Task: estimate the DD-PBE0 on HSE06 geometries result for Au at an interstitial site (Au_i) in 4H-SiC (4H polytype, charge 0, spin 1/2, about C1 symmetry, nucleus: C with 4 Si at 1.88 to 1.91 Å, 2.78 Å from the atom with the most spin) (remark: this charge is never the stable one).
Answer: ¹³C Fermi contact term a 17.4 MHz, b(¹³C) (where A∥ = a + 2b) 2.92 MHz and spin density integrated over the atom's Voronoi cell 0.036 electrons

Task: estimate the r2SCAN on HSE06 geometries result for O on C's site next to S on C's site in C in Fd-3m (charge +1, spin 1/2, about Cs symmetry, nucleus: C with 4 C at 1.54 to 1.55 Å, 2.51 Å from the atom with the most spin, mean of 2 alike) (remark: in a test radical the isotropic part was over 25% off the all-electron value).
Answer: ¹³C Fermi contact term a 16.3 MHz and b(¹³C) (where A∥ = a + 2b) 1.50 MHz